Q: What does r²SCAN give for hexagonal Sc3Co11B4 (space group P6/mmm)?
A: The shear modulus is 92 GPa and the Young's modulus is 239 GPa.

Task: estimate the HSE result for monoclinic NaSb3O8 (space group P2_1/c).
Answer: theoretical least direct gap 2.73 eV and theoretical band gap with spin-orbit coupling 2.74 eV

Task: estimate the r²SCAN result for tetragonal Ba2V2O5 (space group P4/mmm).
Answer: theoretical band gap 0.00 eV

Task: estimate the r²SCAN+rVV10 result for rhombohedral SiB6CP6 (space group R3m).
Answer: bulk modulus 177 GPa

Q: What does r²SCAN+rVV10 give for monoclinic BeZnAsI (space group Cc)?
A: The volume is 23.6 Å³/atom.

Task: estimate the r²SCAN result for the (01-15) surface of WMoO6 (space group R3m) (remark: may be polar).
Answer: surface energy 0.92 J/m2

Task: estimate the r²SCAN result for 3R-copper(I) thiocyanate.
Answer: mean electron mass 0.82 m_e

Task: estimate the r²SCAN+rVV10 result for a (100)-oriented surface of orthorhombic NaMg2GaTe4 (space group Pmn2_1).
Answer: surface energy 0.39 J/m2

Q: What does r²SCAN give for monoclinic Li2ScHfN3 (space group P2/m)?
A: The energy of formation is -1.59 eV/atom.

Task: estimate the HSE result for monoclinic Mg3Ga4O9 (space group C2/m).
Answer: theoretical least direct gap 3.96 eV, theoretical band gap with spin-orbit coupling 3.96 eV, density 5.06 g/cm³ and energy above competing phases 37 meV/atom

Q: What does DD-RSH-CAM with spin-orbit coupling give for W3TeS5 (space group C2/m)?
A: The theoretical excess of the least direct gap over the band gap by DD-RSH-CAM is 0.37 eV.

Q: What does r²SCAN give for tetragonal Mg2Ir2Zn (space group I4/mmm)?
A: The bulk modulus is 102 GPa.

Q: What does r²SCAN+rVV10 give for PbZrI6 (space group P-31c)?
A: The shear modulus is 7 GPa and the Young's modulus is 17 GPa.

Q: What does r²SCAN+rVV10 give for SiBAsO6 (space group C2)?
A: The energy of formation is -2.21 eV/atom.

Q: What does r²SCAN+rVV10 give for monoclinic CsSc5Hf2Se6S6 (space group C2/m)?
A: The net moment is 0.00 μB/atom.

Task: estimate the r²SCAN+rVV10 result for tetragonal Ag2HgGeTe4 (space group I-42m).
Answer: volume 31.6 Å³/atom

Q: What does HSE give for triclinic Sc4Sn3O12 (space group P-1)?
A: The theoretical band gap is 4.51 eV.

Task: estimate the r²SCAN+D4 result for a (0001)-oriented surface of trigonal antimony (space group P-3m1).
Answer: ionization energy 4.31 eV

Task: estimate the r²SCAN+rVV10 result for Na2Sr3NdCuZn4Si5 (space group R3m).
Answer: density 4.30 g/cm³, energy above competing phases 51 meV/atom and states at Fermi level 0.24 per eV per atom

Q: What does r²SCAN give for trigonal Zr4NbHgCdTlB8 (space group P3m1)?
A: The density is 8.30 g/cm³, the cohesive energy is 5.91 eV/atom and the states at Fermi level is 0.248 per eV per atom.

Task: estimate the r²SCAN result for a (30-1)-oriented surface of monoclinic GaAl2N3 (space group Cc).
Answer: surface energy 2.33 J/m2

Task: estimate the HSE result for BaSrPt2O6 (space group Pmmn).
Answer: theoretical band gap 2.60 eV

Q: What does r²SCAN give for a (101)-oriented surface of tetragonal bismuth copper oxytelluride (space group P4/nmm)?
A: The surface energy is 0.37 J/m2.

Q: What does r²SCAN give for Pb2Ti3O8 (space group Pbam)?
A: The theoretical band gap is 3.10 eV.